thortveitite-type Mn<sub>2</sub>P<sub>2</sub>O<sub>7</sub> by HSE03 -> total magnetic moment per atom 0.9 μB/atom
Al<sub>4</sub>AsP<sub>3</sub> (No. 215) by PBEsol+D3(BJ) -> mean atomic volume 21 Å3/atom
CoCu(100) slab (No. 12), thickness t = 10.1 Å by DFT-PBEsol -> surface energy γ 2.0 J/m2
wurtzite-derived MgGeN<sub>2</sub>(100) slab, thickness t = 11.0 Å by AM05 -> VBM depth below vacuum 4.6 eV
HfZrW<sub>4</sub> (No. 216), neutral missing W atom, 24 atoms per supercell by DFT-PBE -> average displacement of first-nearest-neighbor atoms away from the defect site -0.078 Å, displacement d<sub>max</sub> of the most displaced host atom 0.085 Å
MgP2SnS6, Hg substituting for P in a sheet, 1 in 6 by DFT-r2SCAN -> work function φ 5.5 eV
chalcopyrite CuGaSe<sub>2</sub>(110) slab, thickness t = 5.9 Å by DFT (LDA) -> VBM depth below vacuum 5.5 eV
spinel MgRh<sub>2</sub>O<sub>4</sub> (No. 227), neutral missing Rh atom, 28 atoms per supercell by DFT-PBEsol (remark: doubtful: the moment doesn't fit the electron count, so bands are partly filled on this k-mesh) -> theoretical widest DOS gap near the Fermi level E<sub>F</sub> 0.444 eV, theoretical occupied-unoccupied gap 0.000 eV